We ran r2SCAN+rVV10 on the reaction O-H* + Mg(EtCp)2 → O-Mg(EtCp)* + EtCpH (first ligand exchange) on hydroxylated α-Al2O3(0001), with 15.3 bridging OH per nm² (1.37 nm² cell) and found that its final-state Mg–O bond length (new bond) is 1.91 Å.